Calculated properties

## α-cristobalite SiO<sub>2</sub> (101) slab, NH<sub>2</sub> coverage 4.9 nm⁻², etch step (*O)SiF3 + HCl(g) → *OH + SiClF3(g) (HCl breaking the last Si-O back bond; once the site has reacted with 2 HF), 1.63 nm² cell
transition-state theory on HSE06-D3(BJ)//r²SCAN+rVV10 with a ωB97M-V cluster correction results
remark: r2SCAN+rVV10 missed its lab check on barriers; a higher saddle may lie on the way; a proton is already shared or passed in the adsorbed state; the surface is metastable, as it has a lower form
log10 of the rate constant of crossing the barrier in s⁻¹ (from the adsorbed state, 25 °C): -16.8
log10 of the rate constant of crossing the barrier in s⁻¹ (from the adsorbed state, 250 °C): -4.0
log10 of the rate constant of crossing the barrier in s⁻¹ (from the adsorbed state, 600 °C): 2.8